Calculated properties

At the HSEsol+SOC level, the (001) surface of CaMgGe in Pnma (8.3 Å film) shows a calculated smallest direct gap of 0.342 eV.
At the DFT-LDA level, Mg-site Re in wolframite-type magnesium molybdate (1 in every 4 substituted) (remark: doubtful: it includes the strain energy of another functional's geometry) shows a substitution energy of 5.29 eV.
According to PBEsol+DMFT, the (100) face of chromium arsenide (Cr$_2$As) in P4/nmm, #129 (8.7 Å thick layer) has a calculated band gap of 0.00 eV.
At the SevenNet-0 (machine-learned potential) level, the (010) surface of FePd6Au5 in Cmmm (11.9 Å film) shows a surface energy of 1.05 J/m².
At the HISS level, Ge-site Pb in LaPtGeSi in P2$_1$/m, #11 (1 in every 8 substituted) shows a density of states within about 0.4 eV of the Fermi level of 0.282 states/eV per atom.
According to PBEsol+DMFT, yttrium nickelate in R-3c, #167 has a largest lasting moment of a d shell in the paramagnet of 0.599 μB and a largest instantaneous moment of a d shell of 1.360 μB.
According to GGA-PBEsol, Cu-site In in chalcopyrite copper aluminum sulfide (1 in every 8 substituted) has a substitution energy of 2.05 eV.
At the SevenNet-0 (machine-learned potential) level, the neutral N interstitial in C15 LuRh$_2$ (Lu-rich limit, 24-atom supercell) shows a defect formation energy of 0.45 eV.
At the rSCAN level, the (001) aluminium phosphide surface in P4$_2$/mnm, #136 (15.6 Å thick layer) (remark: doubtful: it includes the strain energy of another functional's geometry) shows a surface energy of 0.94 J/m².
According to DFT-LDA, the (11-20) vanadium monosulfide surface in P-6m2, #187 (6.2 Å thick layer) has a net moment of 0.40 μB per atom.
According to HSE06 hybrid DFT, Co substituting for Ir in IrSn in P-3m1 (1 in 18) has a density of states within about 0.4 eV of the Fermi level of 0.321 states/eV per atom.
At the DFT-LDA level, Sr$_4$Mg$_3$Ag intermetallic in P4/mmm, #123 (remark: doubtful: it includes the strain energy of another functional's geometry) shows an energy of formation of -0.12 eV per atom.
According to PET-OMAD-S (machine-learned potential), Si-site In in rhodium copper silicide (Rh$_2$CuSi) in P4/mmm, #123 (1 in every 8 substituted) has a substitution energy of 2.30 eV.
At the vdW-DF-cx level, the neutral H interstitial in CoPtNi$_6$ intermetallic in P-6m2, #187 (supercell size: 24 atoms) shows a density of states within about 0.4 eV of the Fermi level of 1.464 states/eV per atom, a spin polarisation near the Fermi level of -64.28 %, a net spin moment of the cell of 17.35 μB and a largest spin moment on one atom of 1.792 μB.
At the HLE16 level, Al$_2$Se$_2$S in P1, #1 shows a mean electron mass of 0.38 electron masses.
According to GGA-PBEsol, scandium gallium aluminum nitride (Sc$_2$GaAl$_2$N$_5$) in R-3m, #166 has a shear modulus (Hill average) of 144.0 GPa, a Young's modulus (Hill average) of 358.1 GPa, an elastic constant C11 of 469.3 GPa and an elastic constant C12 of 133.1 GPa.